Computed values

Compound, Space group, measured, Method, Result
Ba1 O8 V2 Zr1, P-3m1, -, r2SCAN shifted to the HSE06 gap, refractive index at long wavelengths 1.93; electronic permittivity 3.72; refractive index at 589 nm 1.98; birefringence at long wavelengths 0.067; birefringence at 589 nm 0.066; Abbe number 25
Cs2KAgF6, Fm-3m, -, r2SCAN shifted to the HSE06 gap, refractive index at long wavelengths 1.62; electronic permittivity 2.63; refractive index at 589 nm 1.67; Abbe number 15; onset of direct absorption at 1 per μm 3.09 eV; theoretical onset above band gap 0.00 eV
La1 P2 S6 Tl1, P21/c, -, r2SCAN+rVV10 shifted to the HSE06 gap, refractive index at long wavelengths 2.45; electronic permittivity 6.00; refractive index at 589 nm 2.58; birefringence at long wavelengths 0.113; birefringence at 589 nm 0.127; Abbe number 15
CaSO4, I41/a, "CaSO4 (anhydrite, Cmcm): electronic permittivity = 2.5 (polycrystal, at optical frequencies), size of the birefringence = 0.044 (at 589 nm); CaSO4 (phase not stated): refractive index = 1.57 (single crystal, visible light, dry salt)", r2SCAN shifted to the HSE06 gap, refractive index at long wavelengths 1.67; electronic permittivity 2.80; refractive index at 589 nm 1.69; birefringence at long wavelengths 0.016; birefringence at 589 nm 0.016; Abbe number 83
C4H12Cl4Se2Te, P21/c, -, r2SCAN+rVV10 shifted to the HSE06 gap, refractive index at long wavelengths 2.18; electronic permittivity 4.75; refractive index at 589 nm 2.60; birefringence at long wavelengths 0.312; birefringence at 589 nm 0.794; onset of direct absorption at 1 per μm 2.36 eV
Cl6 In1 La1 Pb1, P-31c, -, r2SCAN+rVV10 shifted to the HSE06 gap, refractive index at long wavelengths 1.88; electronic permittivity 3.52; refractive index at 589 nm 1.93; birefringence at long wavelengths 0.053; birefringence at 589 nm 0.056; Abbe number 22
Sb5O6(PO4), P212121, -, r2SCAN shifted to the HSE06 gap, refractive index at long wavelengths 2.08; electronic permittivity 4.34; refractive index at 589 nm 2.15; birefringence at long wavelengths 0.064; birefringence at 589 nm 0.072; Abbe number 22
GeAs2Te4, Pnma, -, r2SCAN+rVV10 shifted to the HSE06 gap, refractive index at long wavelengths 5.49; electronic permittivity 30.1; refractive index at 589 nm 4.97; birefringence at long wavelengths 1.772; birefringence at 589 nm 0.994; onset of direct absorption at 1 per μm 1.03 eV
C5H18N2O21Se6V3, P1, -, r2SCAN+U+rVV10 shifted to the HSE06 gap, refractive index at long wavelengths 1.78; electronic permittivity 3.18; refractive index at 589 nm 1.81; birefringence at long wavelengths 0.069; birefringence at 589 nm 0.073; Abbe number 41
sodium ferrate(VI) (Na2FeO4), Cmcm, -, r2SCAN+U shifted to the HSE06 gap, refractive index at long wavelengths 1.98; electronic permittivity 3.92; refractive index at 589 nm 2.09; birefringence at long wavelengths 0.024; birefringence at 589 nm 0.030; Abbe number 11
Br4 Cs1 Mn1 Rb1, P21/m, -, r2SCAN+U+rVV10 shifted to the HSE06 gap, refractive index at long wavelengths 1.72; electronic permittivity 2.96; refractive index at 589 nm 1.75; birefringence at long wavelengths 0.013; birefringence at 589 nm 0.014; Abbe number 33
C6H8Cl2N4O8, P21/c, -, r2SCAN+rVV10 shifted to the HSE06 gap, refractive index at long wavelengths 1.71; electronic permittivity 2.91; refractive index at 589 nm 1.73; birefringence at long wavelengths 0.252; birefringence at 589 nm 0.275; Abbe number 38